Computed values

At the r2SCAN level, tetragonal Rb4CuHg3F12 (I4/mmm) shows a formation energy of -2.21 eV per atom.
At the r2SCAN level, tetragonal LiIrGe (P4/nmm) shows a formation energy of -0.51 eV per atom.
According to r2SCAN+rVV10, orthorhombic Sr3PbBr8 (C222) has a formation energy of -2.00 eV per atom.
According to r2SCAN+U, monoclinic MgCoF5 (P21/c) has a formation energy of -2.82 eV per atom.
According to r2SCAN, tetragonal Zr2Pd2Sn (P4/mbm) has a formation energy of -0.73 eV per atom.
According to r2SCAN, hexagonal Rb2GeF6 (P63mc) has a formation energy of -3.00 eV per atom.
According to r2SCAN, ZrPdCuAl (F-43m) has a formation energy of -0.62 eV per atom.
According to r2SCAN+rVV10, monoclinic Rb3Mg2NpS6 (C2/m) has a formation energy of -1.57 eV per atom.
At the r2SCAN level, Ta5Sb (Cmmm) shows a formation energy of -0.07 eV per atom.
According to r2SCAN+U, Cs3TlCo2F8 (P-3m1) has a formation energy of -2.50 eV per atom.
At the r2SCAN level, Ba3Pd3Zn (C2/m) shows a formation energy of -0.55 eV per atom.
According to r2SCAN+U, triclinic Li2AgNpCl8 (P-1) has a formation energy of -1.66 eV per atom.
According to r2SCAN, monoclinic KCu7CdO2(SeO3)2Cl9 (C2/m) has a formation energy of -0.95 eV per atom.
At the r2SCAN level, orthorhombic HfZr3Bi2 (Cmmm) shows a formation energy of -0.30 eV per atom.
At the r2SCAN+rVV10 level, tetragonal SrYSb (I4/mmm) shows a formation energy of -1.02 eV per atom.
At the r2SCAN level, SrAu6Al (P4/mmm) shows a formation energy of -0.41 eV per atom.